Calculations on Sr2Li2CoO2S2 (#139) with r2SCAN meta-GGA (remark: doubtful: the cell isn't fully relaxed) yield a net spin moment of 0.30 μB/atom.